Calculated properties

crystal; symmetry; system; theory; remark; result
bare (0001) face of ruthenium; -; "HfCl4 adsorbed on a full inhibitor layer of 1,2,4-triazole (bound by triazole → C2H3N3*; 3.8 per nm²), 1.57 nm² surface unit cell"; transition-state theory on rev-vdW-DF2//r2SCAN+rVV10; "not checked against measurements; with estimated vibrations"; "Arrhenius activation energy of molecular desorption (250 °C) 2.10 eV; log10 of the rate constant of molecular desorption in s⁻¹ (150 °C) -7.5; log10 of the rate constant of molecular desorption in s⁻¹ (250 °C) -2.7; log10 of the rate constant of molecular desorption in s⁻¹ (350 °C) 0.6"
O-covered Ir(111) (0.25 ML, fcc sites, 2×2); -; Cl atom (bonded to Cl, and to Ir of the surface) of intact adsorbed Cl2, coverage 0.98 × 10¹⁴ cm⁻²; r2SCAN ΔSCF on r2SCAN+rVV10 geometries; "not checked against measurements; at best metastable, as a reacted form is lower"; "core-level Cl 2p3/2 binding-energy shift (relative to Cl bonded to Cl in gaseous Cl2, after adding the adsorbate-free surface's work function) -3.98 eV; initial-state part of the Cl 2p3/2 shift (relative to Cl bonded to Cl in gaseous Cl2, after adding the adsorbate-free surface's work function) 0.64 eV; final-state (screening) part of the Cl 2p3/2 shift (relative to Cl bonded to Cl in gaseous Cl2, after adding the adsorbate-free surface's work function) -4.62 eV"
reaction GeF(OH)3(g) → GeF(OH)2(g) + OH(g); -; -; CCSD(T)//ωB97X-D3(BJ); not checked against measurements; bond dissociation energy at 0 K 4.59 eV
hydroxylated anatase TiO2(001) (4.7 terminal OH nm⁻²); -; reaction O-H* + MoO2Cl2 → O-MoO2Cl* + HCl (first ligand exchange), surface cell area 1.28 nm²; transition-state theory on r2SCAN+rVV10; "this method missed its lab check on barriers; the products lie above the transition state"; "log10 of the rate of crossing the barrier in s⁻¹ (from the gas at 1 Torr, per free site, 100 °C) 4.2; log10 of the rate of crossing the barrier in s⁻¹ (from the gas at 1 Torr, per free site, 200 °C) 3.2; log10 of the rate of crossing the barrier in s⁻¹ (from the gas at 1 Torr, per free site, 300 °C) 2.5; log10 of the rate of crossing the barrier in s⁻¹ (from the gas at 1 Torr, per free site, 400 °C) 2.1"
(101) face of alpha-cristobalite SiO2 carrying 4.9 hydroxyls per square nanometre as single silanols; -; "In atom (in CH4InO; bonded to O and C, and to 2 O of the surface) of the adsorbed product of the step O-InMe2* + H2O → O-InMe(OH)* + CH4 (earlier: InMe3 binds at O-H and loses Me as CH4), coverage 0.61 × 10¹⁴ cm⁻²"; r2SCAN+rVV10; the product may have lower forms; "bond length In-O 2.02 Å; bond length In-C 2.13 Å; shortest bond length In-O (to the surface) 2.01 Å; longest bond length In-O (to the surface) 2.34 Å; height above the adsorbate-free surface's top heavy atom 1.1 Å"
vacuum-separated HfO2 (111) slab containing 3 cation planes and constructed from the non-centrosymmetric orthorhombic structure (space group Pca2_1); -; polar axis along c, clean surfaces; one-shot HSE06 on r2SCAN+rVV10 orbitals and geometries; "not checked against measurements; includes the effect of the field from its faces' net charge"; "excess energy per surface area (mean of both faces, relative to the crystal) 1.290 J/m²; energy relative to the bulk monoclinic (P21/c) phase 674.5 meV per cation"
single ruthenium adatom on Mo(110) whose surface layer is a quarter Sb; -; -; r2SCAN+rVV10; the added element's arrangement is assumed; "distance to the nearest Mo atom (at the easiest hop's saddle) 2.18 Å; height above the clean surface's outermost atom (at the easiest hop's saddle) 1.33 Å; Bader charge (at the easiest hop's saddle) -0.39 e; magnitude of its Hirshfeld spin moment (at the easiest hop's saddle) 0.00 μB"
alpha-Al2O3; -; aluminum-site zinc (ZnAl), charge 0, spin 1/2, about C1 symmetry, nucleus: Zn with 6 O at 1.92 to 2.12 Å, part of the defect, 2.08 Å from the atom with the most spin; HSE06; -; "quadrupole coupling eQVzz/h of ⁶⁷Zn 34.4 MHz; field-gradient asymmetry η 0.39; net spin on the atom (in its Voronoi cell) 0.127 electrons; net s spin on the atom (in its PAW sphere) -0.016 electrons; net p spin on the atom (in its PAW sphere) -0.018 electrons; net d spin on the atom (in its PAW sphere) 0.161 electrons"
trivalent germanium center (three Ge-Ge back bonds) plus added chlorine near the (001) Ge/HfO2 boundary; -; 0.6 Å inside the Ge from interface 2, where its bottom (001) surface meets HfO2; HSE06; "one site in one model; the passivant also bonds to other atoms"; "net spin moment (charge state 0) 0.00 μB; length of the Cl atom's shortest bond, to Ge (charge state 0) 2.216 Å; intrinsic atomic orbital (IAO) charge of the Cl atom (charge state 0) -0.22 e"
amorphous InGaZnO4; -; "O atom (neighbours Ga at 1.91 Å (which has 4 O), Ga at 1.94 Å (4 O), In at 2.20 Å (5 O), Zn at 2.24 Å (4 O); 3.59 Å from the defect) at an O vacancy (charge 0; the missing O was bonded to 1 In, 1 Ga and 2 Zn; nearest metals Ga at 1.7 Å, Zn at 1.8 Å, Zn at 2.3 Å, In at 2.4 Å and Zn at 3.2 Å)"; r2SCAN with a full core hole; "such values missed their lab check; a learned potential made the glass"; "shift of the onset of the O K-edge absorption (relative to the same atom without the defect) 0.31 eV; shift of the centroid of the O K-edge absorption (relative to the same atom without the defect) -0.15 eV"
the reaction SiF2* → SiF* + F* on Si-terminated C54-TiSi2(111) precovered with 17.6 Si per nm²; -; 1.36 nm² cell; harmonic transition-state theory on optB88-vdW//rev-vdW-DF2; "the same calculation in rev-vdW-DF2 missed its lab check on clean surfaces' barriers; the surface itself rearranges; the layer rearranges into a lower form than its reference; the layer has a lower arrangement that the search missed; the barrier may be far too high, as the path may not begin at the reactant's lowest pose; the search may have missed a lower arrangement of the layer"; "log10 of the forward rate constant in s⁻¹ (200 °C) -3.2; log10 of the forward rate constant in s⁻¹ (300 °C) -0.4; log10 of the forward rate constant in s⁻¹ (400 °C) 1.5; log10 of the backward rate constant in s⁻¹ (300 °C, per site at unit coverages) 1.4"
amorphous indium gallium zinc oxide with an atomic ratio of In:Ga:Zn = 5:1:6; -; "O atom (of a hydroxyl; neighbours Zn at 2.03 Å (which has 4 O), In at 2.25 Å (6 O), In at 2.33 Å (6 O); H at 0.971 Å; 0.97 Å from the defect) at interstitial H (charge +1; as a hydroxyl; nearest metals Zn at 2.4 Å, Zn at 2.6 Å, In at 2.7 Å, In at 2.9 Å and Zn at 3.0 Å), 1 eV line broadening, absolute energy scale set by the measured peak of ZnO"; r2SCAN with a full core hole; "not checked against measurements; a learned potential made the glass"; "peak cross-section of the O K-edge absorption (1st of 2 peaks) 1.55 Mb; peak cross-section of the O K-edge absorption (2nd of 2 peaks) 0.95 Mb"
reaction WO2(g) + e⁻ → WO(g) + O⁻(g); -; -; PBE0-D3(BJ)//ωB97X-D3(BJ); "not checked against measurements; a ground state's spin is unsure"; thermochemical threshold energy at 0 K 5.38 eV
amorphous In-Ga-Zn oxide (In:Ga:Zn = 1:1:4); -; Zn atom (bonded to 4 O at 1.92 to 2.07 Å), defect-free, quenched sample 2; r2SCAN with semicore states; "such values missed their lab check; a learned potential made the glass"; quadrupole coupling C_Q of ⁶⁷Zn 27.3 MHz
Sc3TlB; Pm-3m; r2SCAN structure; PBEsol + Boltzmann transport with a constant mean free path; the same calculation in r2SCAN missed its lab check; "apparent carrier density from the size of the mean Hall coefficient at 295 K 1.24 ×10²² cm⁻³; Hall mobility at 295 K per nm of mean free path 2.72 cm²/(V s)"
α-Ge; -; monovacancy (VGe), μ_tot(q = -1) = 1 μB, μ_tot(q = -2) = 2 μB, q = -1 in a metastable atomic configuration; DD-r2SCAN; "the spin is unsure; depends on the cell's size"; "mass-weighted displacement ΔQ between the charge states (-1/-2) 2.30 amu^½ Å; largest displacement of an atom between the charge states (-1/-2) 0.09 Å"
TaN; P-6m2, no. 187; structure type WC, equal biaxial tensile strain parallel to (11-20), stress-free along the normal; r2SCAN; -; "mean in-plane true stress (at 0.8% biaxial strain) 6.39 GPa; mean in-plane true stress (at 2% biaxial strain) 15.4 GPa; mean in-plane true stress (at 4% biaxial strain) 28.6 GPa; mean in-plane true stress (at 6% biaxial strain) 39.1 GPa; mean in-plane true stress (at 8% biaxial strain) 46.8 GPa; mean in-plane true stress (at 10% biaxial strain) 51.7 GPa"
rutile SnO2; P4_2/mnm, no. 136; tantalum–vacancy defect pair (TaSn–VSn), defect charge of -3; r2SCAN; such values missed their lab check; "initial-state O 1s binding-energy shift from the perfect crystal (mean over 2 atoms 1.4 Å from the defect's centre) -1.46 eV; initial-state O 1s binding-energy shift from the perfect crystal (mean over 2 atoms 2.6 Å from the defect's centre, the lower in value of 2 sorts there) -2.27 eV; initial-state O 1s binding-energy shift from the perfect crystal (mean over 2 atoms 2.6 Å from the defect's centre, the higher in value of 2 sorts there) -0.85 eV; initial-state O 1s binding-energy shift from the perfect crystal (mean over 2 atoms 3.5 Å from the defect's centre, the lower in value of 2 sorts there) -2.66 eV; initial-state O 1s binding-energy shift from the perfect crystal (mean over 2 atoms 3.5 Å from the defect's centre, the higher in value of 2 sorts there) -0.98 eV; initial-state O 1s binding-energy shift from the perfect crystal (one atom 4.0 Å from the defect's centre) -0.89 eV"
1st TS for Ge-O cleavage with OH⁻(aq) as the etching species and the Ge(OH)3-OGeH3 cluster standing in for GeO2; -; "3 further explicit waters, etchant at 1 mol/L, associative path; at this point: Ge-O forms and H transfer"; B3LYP-D4/C-PCM; -; "Ge-O distance (bond to the leaving group) 1.825 Å; magnitude of the imaginary frequency 175 cm-1; Ge-O distance (forming bond) 2.185 Å; angle between the forming bond and the bond to the leaving group 174 degrees"
amorphous Si3N4 surface with 4.3 NH2 nm⁻² and 4.3 NH nm⁻²; -; "bis(ethylcyclopentadienyl)ruthenium adsorbed on a full inhibitor layer of CF3COOH (bound by CF3COOH + NH2* → C2O2F3* + NH3; 3.4 per nm²), lateral cell area 1.16 nm², under 10 Pa of gas"; transition-state theory on ωB97M-V//r2SCAN+rVV10; "not checked against measurements; one patch of a glass that a learned potential made; the slab has a lower form; with estimated vibrations"; log10 of the equilibrium fractional coverage by the intact molecule, ignoring reactions (250 °C) -7.2
clean (100) surface of TiN; -; reaction Mo(C6H6)2 → C12H11Mo* + H* (by C-H scission, on the surface's metal atoms), 1.16 nm² surface unit cell; optB88-vdW//r2SCAN+rVV10; "not checked against measurements; a structure isn't fully relaxed"; reaction energy (from the separated reactants to the adsorbed products, with the surface annealed) -2.53 eV
C; Fd-3m, no. 227; carbon–hydrogen defect pair (C(i)–H(i)), most stable geometry for each charge state; DD-r2SCAN; -; "lowest principal value of the elastic dipole (positive if it expands the crystal) (charge +1, Fermi level at the valence band top) 21.4 eV; middle principal value of the elastic dipole (positive if it expands the crystal) (charge +1, Fermi level at the valence band top) 27.1 eV; highest principal value of the elastic dipole (positive if it expands the crystal) (charge +1, Fermi level at the valence band top) 62.0 eV"
bare (110) face of tungsten; -; "reaction Hf(NMe2)4 → C8H23HfN4* + H* (by C-H scission; Hf(NMe2)4 = tetrakis(dimethylamido)hafnium) at a full inhibitor layer of CF3COOH (bound by CF3COOH → C2OF3* + O* + ½ H2; 3.4 per nm²), less one molecule per cell,, lateral cell area 1.48 nm², under 10 Pa of gas"; transition-state theory on r2SCAN+rVV10; "not checked against measurements; a product has no bond to the surface, and might desorb; with estimated vibrations"; log10 of the reverse rate constant in s⁻¹ (250 °C) 7.5
gas-phase electron-impact dissociative ionization e + CHF2OCH3 → CH3OCF2⁺ + H + 2e; -; parent molecule: difluoromethyl methyl ether; CCSD(T)//ωB97X-D3(BJ); -; thermochemical threshold energy at 0 K 11.63 eV